Computed values

compound, space group, case, theory, result
InAlO3, R3, -, MACE-MPA-0+D3(BJ) (machine-learned potential), formation energy from the elements -2.39 eV/atom
gamma-Nb₄N₃, "I4/mmm, #139", "(100)-oriented surface, t_film = 6.5 Å", DFT-PBEsol, surface energy γ 1.94 J m⁻²